First-principles data

Compound	Symmetry	Case	Method	Remark	Surface formation energy [J m-2]
Pt2AuGa2	P4/mbm	(100) face, 7.4 Å film	r2SCAN+D3(BJ)-ATM	-	1.47
Sc2InN3	C2/c	(010) face, 14.4 Å film	GGA-PBEsol	-	2.19
Hf3PtAl3Ge2	P-62m	(10-10) face, 5.9 Å film	SevenNet-0 (machine-learned potential)	-	1.43
Co3Al4	R-3m	(10-11) surface, 10.2 Å film	EAM (force field)	-	2.42
YScCr2O8	I-4m2	(100) face, 10.4 Å film	r2SCAN meta-GGA	-	0.53
RuFeAl2	Fm-3m	(110) face, 8.3 Å film	r2SCAN meta-GGA	doubtful: it includes the strain energy of another functional's geometry	1.85
CrNi2	I4/mmm	(001) surface, 16.0 Å film	MACE-MPA-0 (machine-learned potential)	-	2.59
YHg3	P63/mmc	(0001) face, 9.7 Å film	TM	doubtful: it includes the strain energy of another functional's geometry	0.99
Pd3Te2	Ibam	(010) face, 10.9 Å film	HSE06 hybrid DFT	doubtful: it includes the strain energy of another functional's geometry	0.37
CaAs2	Pnma	(010) face, 9.4 Å film	PET-OMAD-S (machine-learned potential)	-	0.62
Hf2GaN	P63/mmc	(10-10) face, 11.0 Å film	GGA-PBEsol	-	2.55
CaScTiPt2	I-4m2	(100) face, 10.9 Å film	rev-vdW-DF2	-	1.50
WO2	Fm-3m	(110) face, 6.9 Å film	PET-OMAD-S (machine-learned potential)	-	1.66
Ti5In4Al	P4/mmm	(101) face, 8.7 Å film	r2SCAN+SOC	doubtful: it includes the strain energy of another functional's geometry	1.67
TaSi2C3	Cmc21	(110) face, 14.8 Å film	optB86b-vdW	doubtful: it includes the strain energy of another functional's geometry	2.58
Hg2Zn3Se2Te3	R3m	(11-20) face, 4.3 Å film	r2SCAN meta-GGA	-	0.21
AuIn	P63/mmc	(10-10) face, 14.9 Å film	DFT-LDA	doubtful: it includes the strain energy of another functional's geometry	0.91
In2Ga2STe3	R3m	(11-20) face, 8.3 Å film	HSE06 hybrid DFT	doubtful: it includes the strain energy of another functional's geometry	0.07
RuNbO4	P-421m	(100) face, 4.8 Å film	r2SCAN+D3(BJ)	-	1.69
SrSiV2O8	P-3	(11-20) surface, 7.9 Å film	HSE06 hybrid DFT	doubtful: it includes the strain energy of another functional's geometry	2.65
Sr2Ag2NiO2Se2	I4/mmm	(100) face, 7.9 Å film	HSE06 hybrid DFT	doubtful: it includes the strain energy of another functional's geometry	0.87
LaAg2SnGe	I4mm	(100) face, 6.6 Å film	r2SCAN meta-GGA	-	1.12
BaLaNO	Pca21	(100) face, 11.1 Å film	r2SCAN meta-GGA	-	0.65
Ti2CrIr	Fm-3m	(110) surface, 4.3 Å film	GGA-PBEsol	-	2.59